{"compound": "gallium monophosphide", "space_group": "F-43m, No. 216", "system": "Si_Ga substitutional defect in the Ga core of a pure-edge Lomer dislocation, Burgers vector 1/2⟨110⟩, line along ⟨110⟩, glide plane (001), core structure: 5/7 ring, one defect per 15.4 Å of line", "method": "HSE06 on r2SCAN geometries", "remark": "the same calculation in r2SCAN missed its lab check in Si; includes the potential of a charged line, which depends on the cell; the crystal between the cell's cores is strongly sheared", "binding energy to the dislocation (positive = attractive) at a Fermi level 0.5 eV above the VBM [eV]": 1.19, "binding energy to the dislocation (positive = attractive) at a Fermi level 1.59 eV above the VBM [eV]": 1.19}
{"compound": "gallium monoarsenide", "space_group": "F-43m, No. 216", "system": "V_Ga at an undissociated perfect screw dislocation, Burgers vector 1/2⟨110⟩, line along ⟨110⟩, core structure: glide set, reconstructed with a double period, one defect per 16.0 Å of line", "method": "DFT (r2SCAN)", "remark": "this method missed its lab check in Si; may include the metastable core's own relaxation", "binding energy to the dislocation (positive = attractive) at a Fermi level 0.14 eV above the VBM [eV]": 2.03, "binding energy to the dislocation (positive = attractive) at a Fermi level 0.79 eV above the VBM [eV]": 1.17}
{"compound": "carborundum", "space_group": "P63mc, No. 186", "system": "Si-site Ga at an a-type TED, polytype 4H, 1/3⟨11-20⟩(1-100) slip system, ξ = [0001], minimum-energy core among those found, linear defect density of 1 per 10.1 Å", "method": "DFT (r2SCAN)", "remark": "this method missed its lab check in Si; may not be converged with the cell's size; a better reconstructed core would probably bind less", "binding energy to the dislocation (positive = attractive) at a Fermi level 0.69 eV above the VBM [eV]": 1.78, "binding energy to the dislocation (positive = attractive) at a Fermi level 1.38 eV above the VBM [eV]": 1.43}
{"compound": "germanium", "space_group": "Fd-3m, No. 227", "system": "substitutional Ti on the Ge site at the 90° Shockley partial dislocation, Burgers vector 1/6⟨112⟩, line along ⟨110⟩, glide plane (111), core structure: glide set, with the double-period reconstruction, one defect per 16.1 Å of line", "method": "HSE06 on r2SCAN geometries", "remark": "the same calculation in r2SCAN missed its lab check in Si; an electronic state is unsure", "Eb to the dislocation (q = -1, Eb > 0 attractive) [eV]": 1.27, "Eb to the dislocation (q = 0, Eb > 0 attractive) [eV]": 1.06}
{"compound": "elemental silicon", "space_group": "Fd-3m, No. 227", "system": "Zr_i at the 90° Shockley partial, Burgers vector 1/6⟨112⟩, line along ⟨110⟩, glide plane (111), core structure: glide set, with the single-period reconstruction, one defect per 15.4 Å of line", "method": "HSE06 on r2SCAN geometries", "remark": "the same calculation in r2SCAN missed its lab check; the clean core has a lower form, which was corrected for", "Eb to the dislocation (q = +1, Eb > 0 attractive) [eV]": 1.25, "Eb to the dislocation (q = 0, Eb > 0 attractive) [eV]": 1.62}
{"compound": "aluminium arsenide", "space_group": "F-43m, No. 216", "system": "Mn_Al substitutional defect at a 90° Shockley partial with As core, Burgers vector 1/6⟨112⟩, line along ⟨110⟩, glide plane (111), core structure: glide set, with the double-period reconstruction, one defect per 16.1 Å of line", "method": "DFT (r2SCAN)", "remark": "this method missed its lab check in Si; includes the potential of a charged line, which depends on the cell", "Eb to the dislocation (q = -1, Eb > 0 attractive) [eV]": 0.81}
{"compound": "zinc monoselenide", "space_group": "F-43m, No. 216", "system": "Na_Zn substitutional defect at a 30° Shockley partial with Se core, 1/6⟨112⟩ Burgers vector, ⟨110⟩ line direction, (111) glide plane, lowest-energy core among those tried, defects 16.0 Å apart along the line", "method": "DFT (r2SCAN)", "remark": "this method missed its lab check in Si; the core shifts or is rebuilt, so it depends on the defects' spacing; includes the potential of a charged line, which depends on the cell", "defect–dislocation binding energy at midgap EF, q = +1 at the core and q = -1 in the bulk, positive for attraction [eV]": 0.44, "Eb to the dislocation (q = -1, Eb > 0 attractive) [eV]": 0.19}
{"compound": "InP", "space_group": "F-43m", "system": "Sb on P's site at the P core of the 30° Shockley partial, Burgers vector 1/6⟨112⟩, line along ⟨110⟩, glide plane (111), core structure: glide set, with its core atoms paired along the line, one defect per 16.7 Å of line", "method": "DFT (r2SCAN)", "remark": "this method missed its lab check in Si", "binding energy to the dislocation (positive = attractive) at a Fermi level 0.49 eV above the VBM [eV]": 0.27, "binding energy to the dislocation (positive = attractive) at a Fermi level 0.99 eV above the VBM [eV]": 0.30}
{"compound": "zinc monosulfide", "space_group": "F-43m, No. 216", "system": "Li_Zn substitutional defect at a 30° Shockley partial with S core, Burgers vector 1/6⟨112⟩, line along ⟨110⟩, glide plane (111), core structure: glide set, unreconstructed, one defect per 15.2 Å of line", "method": "HSE06 on r2SCAN geometries", "remark": "the same calculation in r2SCAN missed its lab check in Si; only the best place tried, as it's hardly bound or is repelled; the clean core has a lower form, which was corrected for; includes the potential of a charged line, which depends on the cell", "defect–dislocation binding energy at midgap EF, q = +1 at the core and q = -1 in the bulk, positive for attraction [eV]": 0.14}
{"compound": "GaSb", "space_group": "F-43m", "system": "interstitial O at the Ga core of the 90° Shockley partial, Burgers vector 1/6⟨112⟩, line along ⟨110⟩, glide plane (111), core structure: glide set, with the double-period reconstruction, one defect per 17.3 Å of line", "method": "HSE06 on r2SCAN geometries", "remark": "the same calculation in r2SCAN missed its lab check in Si; an electronic state is unsure", "binding energy to the dislocation (positive = attractive) at a Fermi level 0.1 eV above the VBM [eV]": 1.31, "binding energy to the dislocation (positive = attractive) at a Fermi level 0.68 eV above the VBM [eV]": 1.08}
{"compound": "boron monoarsenide", "space_group": "F-43m, No. 216", "system": "P_B at the B core of the 30° Shockley partial dislocation, Burgers vector 1/6⟨112⟩, line along ⟨110⟩, glide plane (111), core structure: glide set, with its core atoms paired along the line, one defect per 13.5 Å of line", "method": "DFT (r2SCAN)", "remark": "this method missed its lab check in Si", "Eb to the dislocation (q = 0, Eb > 0 attractive) [eV]": 1.71}
{"compound": "cadmium(II) telluride", "space_group": "F-43m, No. 216", "system": "Cd vacancy at the Te-core 30° Shockley partial, 1/6⟨112⟩ Burgers vector, ⟨110⟩ line direction, (111) glide plane, lowest-energy core among those tried, defects 18.5 Å apart along the line", "method": "HSE06 on r2SCAN geometries", "remark": "the same calculation in r2SCAN missed its lab check in Si", "binding energy to the dislocation (positive = attractive) at a Fermi level 0.82 eV above the VBM [eV]": 0.98, "binding energy to the dislocation (positive = attractive) at a Fermi level 1.46 eV above the VBM [eV]": -0.30}
{"compound": "zinc monoxide", "space_group": "P63mc, No. 186", "system": "Hg_Zn at the perfect basal screw dislocation, Burgers vector 1/3⟨11-20⟩, line along ⟨11-20⟩, core structure: shuffle set, in the middle of a six-membered ring, one defect per 12.9 Å of line", "method": "dielectric-dependent r2SCAN hybrid on r2SCAN geometries", "remark": "the same calculation in r2SCAN missed its lab check in Si", "Eb to the dislocation (q = 0, Eb > 0 attractive) [eV]": 0.69}